Simulation summary

GaN (space group P63mc), basal 30° Shockley partial, Burgers vector 1/3⟨1-100⟩, line along ⟨11-20⟩, glide plane (0001), core structure: Ga core: glide set, with its core atoms paired along the line; N core: glide set, unreconstructed, dipole array with cores 15 Å apart | r²SCAN (remark: not checked against measurements; the cell has little or no gap, so it may not be converged) | minimum Ga-N bond length in the N core: 1.86 Å | d_max(Ga–N) at the N core: 2.01 Å